An O atom (bonded to 1 In and 2 Ga; 3.38 Å from the defect) at interstitial H (charge -1; as a hydroxyl; nearest metals Ga at 2.3 Å, In at 2.7 Å, In at 2.8 Å, In at 3.1 Å and Ga at 3.2 Å) in amorphous In-Ga-Zn oxide (In:Ga:Zn = 2:3:1) was studied in r2SCAN meta-GGA (remark: such values missed their lab check; a learned potential made the glass; it may ionize in a larger cell; metals trap two of the electrons, and in HSE06 such forms are almost never as stable as charge +1), where its electric quadrupole coupling constant C_Q of the O-17 nucleus equals 3.98 MHz and its quadrupolar asymmetry parameter ηQ equals 0.82.
An O atom (bonded to 3 Ga; 3.61 Å from the defect) at interstitial H (charge -1; as a hydroxyl; nearest metals Ga at 2.4 Å, Ga at 2.5 Å, Ga at 2.5 Å, Ga at 2.7 Å and Ga at 2.9 Å) in amorphous Ga-Zn oxide (Ga:Zn = 5:1) was studied in LAK on r²SCAN geometries (remark: such values missed their lab check; a learned potential made the glass; metals trap two of the electrons; includes a lasting rearrangement of the glass), where its electric quadrupole coupling constant C_Q of the O-17 nucleus equals 4.76 MHz.
An O atom (bonded to 1 Ga and 2 Zn; 2.81 Å from the defect) at an O vacancy holding one H (charge -1; as H on metal; the missing O was bonded to 2 Ga and 1 Zn; nearest metals Ga at 1.9 Å, Zn at 2.1 Å, Ga at 2.6 Å, Zn at 3.0 Å and Zn at 3.1 Å) in amorphous GaZnO_x (Ga/Zn = 1/1) was studied in HSE06 on r²SCAN geometries (remark: such values missed their lab check; a learned potential made the glass; metals trap two of the electrons), where its electric quadrupole coupling constant C_Q of the O-17 nucleus equals 4.16 MHz.
An O atom (bonded to 2 In and 2 Zn at 1.89 to 2.15 Å) in amorphous In-Ga-Zn-O (In:Ga:Zn = 2:1:2) (quenched, defect-free, sample ID 6) was studied in r²SCAN with semicore states (remark: such values missed their lab check; a learned potential made the glass), where its electric quadrupole coupling constant C_Q of the O-17 nucleus equals 2.31 MHz.
Within LAK on r²SCAN geometries, an O atom (bonded to 4 Zn at 1.92 to 2.16 Å) in amorphous In-Zn oxide (In:Zn = 1:5) (defect-free, quenched sample 3) (remark: such values missed their lab check; a learned potential made the glass) is found to have an electric quadrupole coupling constant C_Q of the O-17 nucleus of 2.76 MHz.
Within LAK on r²SCAN geometries, an O atom (bonded to 4 Zn; 3.16 Å from the defect) at an O vacancy with one H 4.1 Å away (charge -1; as H on metal; the missing O was bonded to 1 In and 3 Zn; the metals nearest to the vacant site are In at 1.4 Å, Zn at 1.8 Å, Zn at 2.1 Å, Zn at 2.7 Å and Zn at 3.3 Å) in amorphous InZnO_x (In/Zn = 1/3) (remark: such values missed their lab check; a learned potential made the glass; it may ionize in a larger cell; metals trap two of the electrons, and in HSE06 such forms are almost never as stable as charge +1) is found to have an electric quadrupole coupling constant C_Q of the O-17 nucleus of 1.65 MHz.
Within r²SCAN with semicore states, an O atom (bonded to 2 In and 1 Ga at 1.84 to 2.15 Å) in amorphous In-Ga-Zn-O (In:Ga:Zn = 1:1:2) (quenched, defect-free, sample ID 8) (remark: such values missed their lab check; a learned potential made the glass) is found to have an electric quadrupole coupling constant C_Q of the O-17 nucleus of 4.45 MHz.
Within LAK on r²SCAN geometries, an O atom (bonded to 2 In and 1 Ga at 1.98 to 2.16 Å) in amorphous InGaO_x (In/Ga = 2/1) (quenched, defect-free, sample ID 4) (remark: such values missed their lab check; a learned potential made the glass) is found to have an electric quadrupole coupling constant C_Q of the O-17 nucleus of 4.16 MHz.
Within r2SCAN meta-GGA, an O atom (bonded to 4 In; 2.77 Å from the defect) at an O vacancy holding one H (charge +1; as H on metal; the missing O was bonded to 3 In and 1 Zn; nearest metals In at 2.2 Å, In at 2.3 Å, Zn at 2.5 Å, In at 2.6 Å and Ga at 3.3 Å) in amorphous In-Ga-Zn-O (In:Ga:Zn = 4:1:1) (remark: such values missed their lab check; a learned potential made the glass) is found to have an electric quadrupole coupling constant C_Q of the O-17 nucleus of 2.69 MHz and a quadrupolar asymmetry parameter ηQ of 0.72.
An O atom (bonded to 3 In and 1 Zn; 2.89 Å from the defect) at an O vacancy holding one H (charge +1; as H on metal; the missing O was bonded to 2 In and 2 Zn; nearest metals Zn at 1.8 Å, In at 2.2 Å, In at 2.2 Å, Zn at 2.9 Å and Zn at 3.5 Å) in amorphous In-Ga-Zn-O (In:Ga:Zn = 5:1:3) was studied in r2SCAN meta-GGA (remark: such values missed their lab check; a learned potential made the glass), where its electric quadrupole coupling constant C_Q of the O-17 nucleus equals -2.12 MHz and its quadrupolar asymmetry parameter ηQ equals 0.11.
Within HSE06 on r²SCAN geometries, an O atom (bonded to 4 In; to 5 In without the defect; 2.74 Å from the defect) at an O vacancy holding one H (charge +1; as H on metal; the missing O was bonded to 3 In and 1 Ga; nearest metals Ga at 1.8 Å, In at 2.2 Å, In at 2.3 Å, In at 2.8 Å and Ga at 3.4 Å) in amorphous In-Ga oxide (In:Ga = 3:1) (remark: such values missed their lab check; a learned potential made the glass) is found to have an electric quadrupole coupling constant C_Q of the O-17 nucleus of -2.01 MHz.
Within HSE06 on r²SCAN geometries, an O atom (bonded to 1 In and 3 Zn; 2.89 Å from the defect) at an O vacancy (charge +2; the missing O was bonded to 1 In and 3 Zn; nearest metals Zn at 2.3 Å, In at 2.4 Å, Zn at 2.8 Å, Zn at 2.9 Å and Zn at 3.0 Å) in amorphous In-Zn oxide (In:Zn = 1:2) (remark: such values missed their lab check; a learned potential made the glass) is found to have an electric quadrupole coupling constant C_Q of the O-17 nucleus of 0.90 MHz.
An O atom (bonded to 3 Ga; 2.71 Å from the defect) at interstitial H (charge +1; as a hydroxyl; nearest metals Ga at 2.4 Å, Ga at 2.6 Å, Ga at 2.7 Å, In at 2.8 Å and In at 2.9 Å) in amorphous InGaO_x (In/Ga = 1/5) was studied in LAK on r²SCAN geometries (remark: such values missed their lab check; a learned potential made the glass), where its electric quadrupole coupling constant C_Q of the O-17 nucleus equals 4.45 MHz.
An O atom (bonded to 1 In and 2 Ga; 2.86 Å from the defect) at an O vacancy holding two H (charge 0; as two H on metals; the missing O was bonded to 2 Ga and 1 Zn; nearest metals Zn at 1.7 Å, Ga at 1.9 Å, Ga at 2.1 Å, Ga at 3.1 Å and Zn at 3.3 Å) in amorphous In-Ga-Zn-O (In:Ga:Zn = 1:2:1) was studied in LAK on r²SCAN geometries (remark: such values missed their lab check; a learned potential made the glass), where its electric quadrupole coupling constant C_Q of the O-17 nucleus equals 5.13 MHz.
An O atom (bonded to 4 In at 2.19 to 2.28 Å) in amorphous In-Zn oxide (In:Zn = 2:1) (defect-free, quenched sample 6) was studied in r²SCAN with semicore states (remark: such values missed their lab check; a learned potential made the glass), where its electric quadrupole coupling constant C_Q of the O-17 nucleus equals 1.70 MHz.
Within r2SCAN meta-GGA, an O atom (bonded to 1 In, 1 Ga and 1 Zn; 3.48 Å from the defect) at an O vacancy holding one H (charge -1; as H on metal; the missing O was bonded to 3 Ga; nearest metals Ga at 1.5 Å, Ga at 2.1 Å, Ga at 2.4 Å, Ga at 3.7 Å and Ga at 3.8 Å) in amorphous In-Ga-Zn-O (In:Ga:Zn = 1:4:1) (remark: such values missed their lab check; a learned potential made the glass; metals trap two of the electrons, and in HSE06 such forms are almost never as stable as charge +1; the sign means little, as η is near 1) is found to have an electric quadrupole coupling constant C_Q of the O-17 nucleus of -4.04 MHz and a quadrupolar asymmetry parameter ηQ of 0.95.
Within HSE06 on r²SCAN geometries, an O atom (bonded to 2 Ga and 2 Zn; 3.93 Å from the defect) at interstitial H (charge +1; as a hydroxyl; nearest metals Zn at 2.4 Å, Zn at 2.5 Å, Ga at 2.6 Å, Zn at 2.7 Å and Ga at 3.0 Å) in amorphous GaZnO_x (Ga/Zn = 2/1) (remark: such values missed their lab check; a learned potential made the glass; includes a lasting rearrangement of the glass) is found to have an electric quadrupole coupling constant C_Q of the O-17 nucleus of -2.77 MHz.
An O atom (bonded to 2 In and 1 Ga; 2.43 Å from the defect) at an O vacancy holding two H (charge 0; as two H on metals; the missing O was bonded to 3 In and 1 Ga; nearest metals In at 2.1 Å, Ga at 2.2 Å, In at 2.4 Å, In at 2.4 Å and Ga at 3.7 Å) in amorphous In-Ga-Zn-O (In:Ga:Zn = 3:2:1) was studied in r2SCAN meta-GGA (remark: such values missed their lab check; a learned potential made the glass), where its electric quadrupole coupling constant C_Q of the O-17 nucleus equals 4.83 MHz and its quadrupolar asymmetry parameter ηQ equals 0.38.
Within LAK on r²SCAN geometries, an O atom (neighbours Zn at 1.89 Å (which has 4 O), Zn at 1.95 Å (5 O), Zn at 2.05 Å (3 O), In at 2.11 Å (4 O); 2.52 Å from the defect) at an O vacancy holding one H (charge +1; as H on metal; the missing O was bonded to 2 In and 2 Zn; nearest metals Zn at 1.9 Å, In at 2.0 Å, Zn at 2.3 Å, In at 2.4 Å and Ga at 3.4 Å) in non-crystalline InGaZnO4 formed by cooling at 3 kelvin per picosecond (remark: such values missed their lab check; a learned potential made the glass) is found to have an electric quadrupole coupling constant C_Q of the O-17 nucleus of -3.19 MHz and a quadrupolar asymmetry parameter ηQ of 0.82.
An O atom (bonded to 2 In and 1 Zn; 2.70 Å from the defect) at two interstitial H from a split H2 (charge 0; as one H on metal and a hydroxyl; the metals nearest to either H are In at 1.8 Å, Zn at 2.3 Å, Zn at 2.4 Å, In at 2.8 Å and In at 2.8 Å) in amorphous InZnO_x (In/Zn = 5/1) was studied in r2SCAN meta-GGA (remark: such values missed their lab check; a learned potential made the glass), where its electric quadrupole coupling constant C_Q of the O-17 nucleus equals 5.51 MHz and its quadrupolar asymmetry parameter ηQ equals 0.53.
Within HSE06 on r²SCAN geometries, an O atom (bonded to 4 In; 3.93 Å from the defect) at interstitial H (charge -1; as H on metal; nearest metals In at 1.8 Å, In at 2.0 Å, In at 3.1 Å, In at 3.2 Å and In at 3.2 Å) in amorphous In2O3 (remark: such values missed their lab check; a learned potential made the glass; usually not the lowest form at this charge) is found to have an electric quadrupole coupling constant C_Q of the O-17 nucleus of -1.90 MHz.
Within r2SCAN meta-GGA, an O atom (bonded to 3 In and 1 Zn; 2.66 Å from the defect) at an O vacancy holding one H (charge +1; as H on metal; the missing O was bonded to 3 In and 1 Zn; nearest metals In at 2.1 Å, In at 2.2 Å, Zn at 2.6 Å, In at 2.7 Å and Zn at 2.9 Å) in amorphous In-Ga-Zn-O (In:Ga:Zn = 3:1:1) (remark: such values missed their lab check; a learned potential made the glass) is found to have an electric quadrupole coupling constant C_Q of the O-17 nucleus of -1.12 MHz and a quadrupolar asymmetry parameter ηQ of 0.68.
Within LAK on r²SCAN geometries, an O atom (neighbours Ga at 1.88 Å (which has 4 O), In at 2.05 Å (5 O), In at 2.14 Å (3 O); 2.66 Å from the defect) at an O vacancy with one H 2.3 Å away (charge -1; as H on metal; the missing O was bonded to 3 In; the metals nearest to the vacant site are In at 1.5 Å, In at 1.9 Å, In at 2.3 Å, In at 3.1 Å and In at 3.5 Å) in amorphous In-Ga-Zn-O (In:Ga:Zn = 10:1:1) (remark: such values missed their lab check; a learned potential made the glass; it may ionize in a larger cell; metals trap two of the electrons, and in HSE06 such forms are almost never as stable as charge +1) is found to have an electric quadrupole coupling constant C_Q of the O-17 nucleus of 5.77 MHz and a quadrupolar asymmetry parameter ηQ of 0.36.
An O atom (bonded to 1 Ga and 2 Zn; 3.32 Å from the defect) at an O vacancy with one H 3.9 Å away (charge -1; as H on metal; the missing O was bonded to 4 Zn; the metals nearest to the vacant site are Zn at 1.6 Å, Zn at 1.8 Å, Zn at 1.9 Å, Zn at 2.1 Å and Zn at 2.9 Å) in amorphous GaZnO_x (Ga/Zn = 1/2) was studied in HSE06 on r²SCAN geometries (remark: such values missed their lab check; a learned potential made the glass; it may ionize in a larger cell; metals trap two of the electrons, and in HSE06 such forms are almost never as stable as charge +1), where its electric quadrupole coupling constant C_Q of the O-17 nucleus equals 5.63 MHz.